Computed values

Within HSE06, InAl₂AsBi₂ (No. 156) is found to have an elastic constant C33 of 97.39 GPa, an elastic constant C44 of 22.69 GPa, a Poisson's ratio (Hill average) of 0.278, a longitudinal speed of sound in a polycrystal of 3.683 km/s, a transverse speed of sound in a polycrystal of 2.041 km/s and an elastic Debye temperature of 216.1 K.
La₂NiPtSi₂ (No. 7) was studied in PBEsol, where its volume equals 21 Å³/atom.
InGa₃P₃As (No. 160) ((0001)-plane biaxial strain: -0.5%) was studied in rVV10, where its energy relative to the unstrained cell equals 0.574 meV/atom and its mean in-plane stress, positive in tension equals -0.733 GPa.
Within SevenNet-0 (machine-learned potential), Ag2ZnI4 (I-4) is found to have a shear modulus (Hill average) of 5.50 GPa, a Young's modulus (Hill average) of 14.24 GPa, an elastic constant C11 of 17.21 GPa, an elastic constant C12 of 11.04 GPa, an elastic constant C13 of 8.60 GPa and an elastic constant C33 of 14.47 GPa.
Within r2SCAN, Si₇C (No. 121) (at a pressure of 2.5 GPa) (remark: without LO-TO splitting) is found to have a highest zone-center phonon of 712 cm-1.
Within r2SCAN, CoRh3Si8 (Pm-3m) is found to have a volume of 14 Å³/atom.
CdHg₂S₃ (No. 119) was studied in PBEsol, where its density equals 6.675 g/cm³, its mean distance to the nearest neighbour equals 2.538 Å, its lattice constant a equals 4.156 Å, its lattice constant c equals 17.57 Å and its mean distance from the Hg site to its 4 nearest neighbours equals 2.549 Å.
Within HSE06, FeAlGa (No. 43) is found to have a volume of 12 Å³/atom.